DFT results

* tetragonal GeP2Pb in I-42d: HISS (remark: without LO-TO splitting) maximum zone-center phonon frequency (no LO-TO splitting) 405 cm-1
* rhombohedral ordered MgS0.5Se0.5 in R-3m, at p = 2.5 GPa: mBEEF calculated E_g (direct) 3.650 eV
* rhombohedral CdHg3S2Te2 in R3m: PET-MAD-S 1.6 (machine-learned potential) B_0 43 GPa
* orthorhombic CMo2NRu2 in Imm2: r2SCAN+SOC DOS within ~0.2 eV of E_F 0.648 states/eV per atom
* AgInSn in P42/mmc: PBEsol lowest optical-branch frequency at the BZ center (negative for an imaginary mode) 46.86 cm-1, ρ_ph(300 K) in the ab plane 11.50 μΩ·cm, e-ph resistivity at 300 K (I ∥ c) 12.88 μΩ·cm, EPC constant λ 0.581, 300 K electron mean free path 9.143 nm
* hexagonal FeIn in P6/mmm: PBEsol+DMFT maximum PM-phase persistent d-shell moment 1.985 μ_B, maximum instantaneous local moment of a d shell 2.423 μ_B
* tetragonal ordered In0.5Ga0.5N in P-4m2, +2% biaxial strain parallel to (100): PET-OMat-S (machine-learned potential) V/N 14 Å^3/atom
* rhombohedral Cu4KP3 in R-3m: PBEsol heat of formation -0.1 eV/atom
* rhombohedral Cu3In2KP2 in R-3m, constrained to the KNa2Cu3P2 lattice: HSE06 calculated band gap 0.0 eV
* W2NbIr in Ama2: PBEsol B_0 300 GPa
* trigonal HfS4Sn in P3m1, +0.75% biaxial strain parallel to (0001): vdW-DF-C09 E_strain 1.220 meV per atom, mean in-plane stress σ_∥ (positive = tensile) 1.141 GPa
* tetragonal IrRhW2 in P4/mmm: optB88-vdW DOS within ~0.2 eV of E_F 0.477 states/eV per atom, average Fermi velocity 7.075 10⁵ m/s
* rhombohedral NiSi4Ti in R-3m: HSE06 B_0 147 GPa
* InGa6N7 in R3m: r²SCAN (remark: doubtful: two programs disagree under PBEsol) heat of formation -0.5 eV/atom
* monoclinic Pt5Rh in C2/m, +3.6% strain along [100], no Poisson relaxation: r²SCAN (remark: without LO-TO splitting) maximum zone-center phonon frequency (no LO-TO splitting) 186 cm-1
* tetragonal CHf3N3Nb in P4/mmm: r²SCAN volumetric mass density 12.24 g/cm3, average nearest-neighbour interatomic distance 2.222 angstrom, lattice parameter a 3.192 angstrom, unit cell dimension c 9.088 angstrom, average nearest-neighbor distance at the 6-coordinate Nb site 2.276 angstrom
* orthorhombic BaMgSr2Te4 in Cmmm: r²SCAN static dielectric constant κ 16
* trigonal CdS2Sn in P-3m1: PBEsol heat of formation -0.5 eV/atom
* Zr4SeS3 in I4mm: optB88-vdW (remark: doubtful: it includes the strain energy of another functional's geometry) heat of formation -1.5 eV/atom
* Sc2Pd2Zn in Immm: PBEsol B_0 117 GPa
* Ta2W2Ag in I4/mmm: MACE-MPA-0 (machine-learned potential) (remark: doubtful: it relaxed to a cell whose proportions differ from the given one's by over 8%) lowest optical-branch frequency at the BZ center (negative for an imaginary mode) 66.71 cm-1
* ZnPd2Cu in Fm-3m, -1.6% biaxial strain in the (110) plane: r²SCAN volumetric mass density 10.71 g/cm3, average nearest-neighbour interatomic distance 2.556 angstrom, minimum distance from Cu to its nearest neighbors 2.558 angstrom, maximum distance from Cu to its first-shell neighbors 2.607 angstrom, lattice strain perpendicular to the (110) planes 1.362 %
* cubic Al4As3Bi in P-43m, constrained to the Ga4As3Bi lattice: MACE-MPA-0 (machine-learned potential) (remark: without LO-TO splitting) maximum zone-center phonon frequency (no LO-TO splitting) 322 cm-1
* Li2YO6I in R-3, at 16 GPa: r²SCAN (remark: without LO-TO splitting) maximum zone-center phonon frequency (no LO-TO splitting) 830 cm-1